Simulation summary

LDA predicts that BaSrSnTiO6 [No. 25] has an elastic Debye temperature θD of 557.0 K.
PBE predicts that ordered W0.25Mo0.75C [No. 25] (+2.4% biaxial strain in the (001) plane) has a computed E_gap of 0.00 eV.
PBEsol gives SnCoPF [No. 123] an atomic volume of 16.6 A^3/atom.
LAK gives YInN2 [No. 166] a computed E_gap of 2.25 eV.
HSE06@PBE gives Tl2SeBr6 [No. 225] a computed E_gap of 2.40 eV.
PBE gives YTaO4 [Cmmm] (remark: without LO-TO splitting) an ω_max(Γ) of 782 cm^-1. Experimentally, YTaO4 (M fergusonite (monoclinic)) has a highest zone-centre phonon of 825 cm⁻¹ (Raman-active modes only, Raman spectroscopy).
PBEsol predicts that a free-standing 2D crystal of MoSeTe (+3% biaxial strain in its plane) has an E_strain of 21.64 meV per atom and a mean in-plane 2D stress (positive = tensile) of 3.360 N/m.
SevenNet-l3i5 (machine-learned potential) gives ordered ScIn0.5Ga0.5O3 [No. 146] (-3.6% biaxial strain in the (0001) plane) an E_strain of 31.76 meV per atom and a mean in-plane normal stress in the tension-positive convention of -12.22 GPa.